Simulation summary

| compound | symmetry | system | functional | remark | result |
|---|---|---|---|---|---|
| 4H-SiC(000-1), with one H on each top C atom | - | etch step (*Si)3CH + Br(g) → (*Si)3C• + HBr(g) (Br• taking H), 0.98 nm² cell | RPBE//r2SCAN+rVV10 | not checked against measurements; on the hexagonally stacked one of this polytype's two terraces; the gas has taken charge in one state, which semilocal DFT tends to put too low; without the halogen atom's spin-orbit coupling | adsorption energy before reaction (negative if bound) -0.77 eV |
| Ru(hfac)2(CO)2 adsorbed on Ru(0001) precovered with 13.2 Al per nm² | - | 1.59 nm² cell, hfac: hexafluoroacetylacetonate | rev-vdW-DF2 | the surface itself rearranges; an adsorbed state may be short-lived; the search may have missed a lower arrangement of the layer | minimum adsorbate–surface Ru–Al distance 2.94 Å; minimum adsorbate–surface C–Al distance 2.04 Å; minimum adsorbate–surface O–Al distance 1.80 Å; longest intra-adsorbate Ru-C bond length 1.94 Å; longest intra-adsorbate C-O bond length 1.44 Å; longest intra-adsorbate Ru-O bond length 2.33 Å |
| Ru2Al3 | I4/mmm | free-standing 1.34 nm diameter [100] nanowire, 32 atoms per repeat, as Al19Ru13 | RPBE on rescaled r2SCAN geometries | this method missed its lab check on elements' work functions | work function 4.18 eV |
| missing O atom near the interface of amorphous La$_2$O$_3$ with amorphous HfO$_2$ | - | at a depth of 1.5 Å in amorphous La$_2$O$_3$ from interface 2, with 1 Hf and 2 La nearest neighbors | r2SCAN meta-GGA | one site in one model; a lower structure may be missing; the same calculation in HSE06 missed its lab check | defect effective U parameter centered on charge state +1 0.42 eV |
| gaseous SnH(OMe) | - | name: hydrido(methoxo)tin | G0W0@ωB97X-D3(BJ)//ωB97X-D3(BJ) | not checked against measurements | negative of the energy of occupied level 8 relative to vacuum, counted from the highest, degenerate levels grouped 29.9 eV |
| clean GaN(10$\bar{1}$0) slab | - | C atom (in C4H10AlO; bonded to 3 H and Al) of reacted AlMe2(OiPr) (split into C4H10AlO (on Ga and N) and CH3 (on Ga)), coverage 1.01 × 10¹⁴ cm⁻² | r2SCAN ΔSCF on r2SCAN+rVV10 geometries | its lab check passed, but had no case like this; other products may be lower | C 1s core ionization energy (relative to the vacuum level of the surface with no adsorbate, calibrated using one experimental peak) 288.77 eV |
| rhombohedral LAO | R$\bar{3}$c | H interstitial defect neighboring Hf incorporated on the Al sublattice, q = 0 | r2SCAN meta-GGA | - | O Bader charge (mean of 2 atoms, 1.8 Å from defect centre) -1.42 e; Bader atomic charge at a single O site (distance to defect centre: 2.2 Å) -1.45 e; Bader atomic charge at a single O site (distance to defect centre: 2.3 Å) -1.45 e; La Bader charge (mean of 2 atoms, 2.6 Å from defect centre) 2.09 e; O Bader charge (mean of 2 atoms, 2.9 Å from defect centre) -1.46 e; Al Bader charge (mean of 2 atoms, 3.2 Å from defect centre) 2.52 e |
| substitutional F on the O site in amorphous Ga-Zn-O (Ga:Zn = 5:1) | - | mean over sites, Fermi level at the conduction band minimum, against ½F$_2$ and ½O$_2$ | DD-PBE0 | a learned potential made the glass; not checked against measurements | E$_{form}$, charge state +1 0.65 eV; E$_{form}$, charge state -1 -0.23 eV |
| Σ5 (310)[001] symmetric tilt grain boundary in bcc Mo | - | stretched perpendicular to the GB plane at 0 K, in-plane lattice parameters fixed, bicrystal of 52 sites, 5.2 Å minimum width, GBs 13 Å apart, energy cutoff of 520 eV, strain measured from the undoped bicrystal length, tension taken as positive | DFT (PBEsol) | not fully relaxed | normal stress σ at a strain of 12% 17.9 GPa |
| otherwise clean (110)-oriented AlAs surface | - | reaction Ga(CH3)2* → GaCH3* + CH3* (decomposition of an adsorbed fragment; the group's CH3 moves to a surface Al atom that is three or more bonds from its site, and its Ga atom bonds to a surface As atom that is two bonds from its site) at two bonded surface atoms (Al-CH3 and As-Ga(CH3)2), surface supercell of 1.36 nm² | transition-state theory on rev-vdW-DF2//r2SCAN+rVV10 | r2SCAN+rVV10 missed its lab check on barriers | log10(k/s⁻¹) at 400 °C 7.6; log10(k/s⁻¹) at 550 °C 8.5; log10(k/s⁻¹) at 700 °C 9.1 |
| amorphous indium gallium zinc oxide with an atomic ratio of In:Ga:Zn = 3:1:1 | - | Zn atom (bonded to 3 O; to 4 O without the defect; 3.50 Å from the defect) at an O vacancy with one H 3.9 Å away (charge -1; as H on metal; the missing O was bonded to 2 In and 1 Zn; the metals nearest to the vacant site are Ga at 1.1 Å, Zn at 1.8 Å, Zn at 2.0 Å, In at 3.3 Å and Zn at 3.4 Å) | HSE06 on r2SCAN geometries | such values missed their lab check; a learned potential made the glass; it may ionize in a larger cell; metals trap two of the electrons, and in HSE06 such forms are almost never as stable as charge +1 | C_Q(⁶⁷Zn) 50.3 MHz |
| shorted parallel-plate capacitor made of (0001)-oriented WZ Al$_{0.86}$B$_{0.14}$N and (111)-oriented, tantalum-terminated TaN electrodes | - | 8-cation-layer film, minority cations ordered in zigzag chains, rocksalt TaN electrodes strained to the film lattice, monodomain | PBEsol on r2SCAN+rVV10 geometries | the same calculation in r2SCAN+rVV10 missed its lab check; an interface reacted; includes any change in the interface's bonding | change in electron barrier height on polarisation reversal (pointing away from the electrode minus towards it) -0.09 eV |
| bare β-Ga2O3(010) | - | C atom (in C4H10AlO; bonded to 3 H and C; 3.2 Å above the adsorbate-free surface's top heavy atom) of reacted AlMe2(OiPr) (split into C4H10AlO (on Ga and O) and CH3 (on Ga)), coverage 0.73 per nm² | PBEsol ΔSCF on r2SCAN+rVV10 geometries | not checked against measurements; the surface is metastable, as it has a lower form; other products may be lower | C 1s core-level shift (CLS) referenced to the C atom with 3 H and one C as neighbors in an isolated AlMe2(OiPr) molecule -0.37 eV |
| the reaction AlF* + H* → Al* + HF* on Rh(100) | - | - | optB88-vdW//rev-vdW-DF2 | this method puts whole depositions too far uphill | surface reaction energy ΔE, each adsorbate in its own cell 2.13 eV |
| ZB gallium arsenide | - | O incorporated on the As sublattice neighboring Mg incorporated on the Ga sublattice, charge -2, Cs symmetry, local vibrational mode: the 2nd highest of 3, shared by the defect's O and Mg | PBEsol at r2SCAN's lattice | - | vibrational wavenumber in the harmonic approximation using a cell with 64 sites and a single k point 473 cm^-1 |
| bcc iron | Im$\bar{3}$m | substitutional Y | DFT (PBEsol) | - | site-projected magnetic moment at the solute, μ$_{solute}$ -0.1 Bohr magnetons; change in total magnetic moment due to the defect -3.4 Bohr magnetons |